compound & space group & case & theory & remark & IP [eV] \\
\hline
RaPbTeO6 (11-20) & P312 & slab thickness = 5.5 Å & r2SCAN+rVV10 & - & 7.13 \\
wurtzite MgS (11-20) & P63mc & slab thickness = 14.1 Å & HSEsol & - & 7.19 \\
HfTeSe4 & - & sulfur substituting for selenium (next to 2 Hf and 1 Te) in a sheet, site fraction 1/24 & optPBE-vdW & - & 5.85 \\
SrTaF7 (010) & P21/m & slab thickness = 7.2 Å & MS-PBEl & - & 9.39 \\
Rb2TiBr4I2 (010) & C2/m & slab thickness = 15.0 Å & N12-SX & - & 6.59 \\
ordered WS1.5Te0.5 & - & bismuth substituting for tungsten (next to 5 S and 1 Te) in a sheet, site fraction 1/12 & HISS & doubtful & 6.06 \\
CdAt2 & R-3m & sheet, 2 layers & rVV10 & - & 5.85 \\
TiIrO4 (110) & I41md & slab thickness = 9.3 Å & HSE & - & 7.12 \\
In2AlP3 (110) & Cmc21 & slab thickness = 11.9 Å & GGA-PBEsol & - & 5.42 \\
SnGeSi & Imma & (010) surface, 4.2 Å film, hydrogen-capped & GGA-PBEsol & - & 4.17 \\
CuCoS2 (11-20) & R-3m & slab thickness = 14.9 Å & HSE & - & 6.08 \\
Pb2PdCl6 (001) & P21/c & slab thickness = 16.1 Å & r²SCAN & - & 6.51 \\